First-principles data

## TiMnRu2 [P4/mmm]
DFT-r2SCAN results
⟨q_Bader⟩(Ti): 1.45 e
⟨q_Bader⟩(Mn): 0.67 e
⟨q_Bader⟩(Ru): -1.06 e

## La4HfN5 [I4]
DFT-r2SCAN results
ε1 at 633 nm: 6.3
ε2 at 633 nm: 2.4

## Y4InTe2Se [P2/m]
r2SCAN+rVV10 results
minimum yttrium–indium bond distance d_min: 2.95 Å
minimum yttrium–selenium bond distance d_min: 2.95 Å
minimum yttrium–tellurium bond distance d_min: 3.09 Å

## GdYCu2O2Te2 [P4mm]
DFT-r2SCAN results
occupation n_5d per Gd atom: 1.4
DOS-weighted average of E − E_VBM over occupied Gd 5d states: -4.72 eV
occupation n_4f per Gd atom: 7.1
DOS-weighted average of E − E_VBM over occupied Gd 4f states: -5.27 eV
occupation n_4d per Y atom: 1.4
DOS-weighted average of E − E_VBM over occupied Y 4d states: -4.75 eV